Simulation summary

| compound | symmetry | case | theory | result |
|---|---|---|---|---|
| hexagonal LuNbN2 | No. 194 | no spin | r2SCAN meta-GGA | E_form -1.74 eV/atom |
| Cs2BaCdSb2 | Pmc21 | - | HSE06 hybrid DFT | calculated bandgap 0.85 eV |
| rhombohedral Ca7Fe2O10 | No. 166 | - | r2SCAN+U | cell volume per atom 13.3 Å3/atom |
| La2NiNpO6 | P21/c | - | r2SCAN meta-GGA | cell volume per atom 14.1 Å3/atom |
| BaLa2H6 | I4/mmm | - | r2SCAN meta-GGA | magnetic moment per atom 0.06 μB/atom |
| β-V2O(PO4) | No. 141 | - | r2SCAN+U | spin polarisation of the current along its most favourable direction 0.0 %; maximum altermagnetic spin splitting 0.00 eV; mean altermagnetic spin-splitting energy ⟨ΔE⟩ 0.000 eV; altermagnetic (AM) stabilisation energy ΔE = min(E_non-AM) − min(EAM) -21.5 meV per magnetic atom |
| Li2Mn3S4 | Pban | - | r2SCAN+rVV10 | E_form -1.14 eV/atom |
| tetragonal CaC4O4 | No. 141 | - | r2SCAN meta-GGA | E_form -1.23 eV/atom |